Within HSE06 ΔSCF on r2SCAN+rVV10 geometries, a Ta atom (in C6H19N3OTa; bonded to O and 3 N, and to 2 O of the surface) of the adsorbed product of the step O-Ta(NMe2)4* + H2O → O-Ta(NMe2)3(OH)* + HNMe2 (earlier: Ta(NMe2)5 binds at O-H and loses NMe2 as HNMe2) on InGaZnO4 (amorphous, 6.9 surface OH per nm²) (coverage 0.86 per nm²) (remark: not checked against measurements; one small patch, and a learned potential made the glass; the surface is metastable, as it has a lower form; the product may have lower forms; less sure for a transition metal in a compound) is found to have a core-level Ta 4f7/2 binding-energy shift relative to Ta bonded to 5 N in gaseous Ta(NMe2)5 of 0.85 eV.
A surface Ta atom (bonded to 3 N, and to 2 O of the adsorbate; level with the adsorbate-free surface's top heavy atom) beside reacted hexafluoroacetylacetone (enol) (split into C5HF6O2 (on Ta) and H (on Ta)) on bare θ-TaN(0001), ending in Ta (coverage 1.12 per nm²) was studied in r2SCAN ΔSCF on r2SCAN+rVV10 geometries (remark: its lab check passed, but had no case like this; the surface is metastable, as it has a lower form; other products may be lower), where its ΔBE(Ta 4f7/2) vs. the substrate peak equals -0.19 eV, its initial-state contribution to the Ta 4f7/2 core-level shift relative to the substrate peak equals 0.17 eV and its final-state contribution to the Ta 4f7/2 core-level shift relative to the substrate peak equals -0.36 eV.
A Ta atom (in Cl4Ta; bonded to 4 Cl, and to 2 O of the surface) of reacted TaCl5 (split into Cl4Ta (on Ga and O) and Cl (on Ga)) on clean β-Ga2O3(010) surface (coverage 0.73 per nm²) was studied in HSE06 ΔSCF on r2SCAN+rVV10 geometries (remark: not checked against measurements; the surface is metastable, as it has a lower form; other products may be lower; less sure, as electrons probably drifted into a level that the hole pulls down; less sure for a transition metal in a compound), where its EB(Ta 4f7/2) − EB(Ta 4f7/2 of Ta bonded to 5 Cl in gas-phase TaCl5) equals -1.31 eV.